Calculated properties

Compound, Space group, Functional, Result
KBaAmO4, I4mm, r2SCAN, in-plane (ab) hole effective mass 6.8 m_0; hole mass parallel to the c-axis 9.4 m_0
BaGeTeO6, #188, r2SCAN, in-plane (ab) hole effective mass 3.0 m_0; hole mass parallel to the c-axis 1.8 m_0
Zn2MgS3, #36, r2SCAN, effective mass of holes in the b direction 1.4 m_0; hole mass parallel to the c-axis 1.4 m_0; hole effective mass along [100] 1.5 m_0
PdBaTe, #109, r2SCAN+rVV10, in-plane (ab) hole effective mass 1.3 m_0; hole mass parallel to the c-axis 0.17 m_0
Li2CdCoF6, R3, r2SCAN+U, in-plane (ab) hole effective mass 49 m_0; hole mass parallel to the c-axis 50 m_0
GdTa7O19, P-6c2, r2SCAN, in-plane (ab) hole effective mass 11 m_0; hole mass parallel to the c-axis 8.4 m_0
C10H8O2, #2, r2SCAN+rVV10, effective mass of holes in a direction inclined at 14° to [110] 6.7 m_0; effective mass of holes in a direction inclined at 10° to [1−10] 12 m_0; m_h at 9° to the (001) plane normal 36 m_0
PbLiKF4, #11, r2SCAN, effective mass of holes in the b direction 5.0 m_0; effective mass of holes at 5° to the bc-plane normal 9.0 m_0; hole effective mass at 5° from the c axis 33 m_0
K2Cu2PaS4, C2/m, r2SCAN, effective mass of holes in the b direction 0.26 m_0; hole effective mass at 15° from the c axis 3.5 m_0; effective mass of holes at 15° to the bc-plane normal 10 m_0
Sn2AgKBr6, #1, r2SCAN+rVV10, effective mass of holes in a direction inclined at 20° to [11−1] 0.80 m_0; effective mass of holes in a direction inclined at 20° to [1−1−1] 1.4 m_0; effective mass of holes in a direction inclined at 19° to [101] 9.4 m_0
Co3ZnRb2F12, #2, r2SCAN+U, valence-band hole effective mass at an angle of 19° to a 10 m_0; effective mass of holes in a direction inclined at 13° to [101] 20 m_0
PdLi2P2O7, #74, r2SCAN, hole effective mass along [100] 0.44 m_0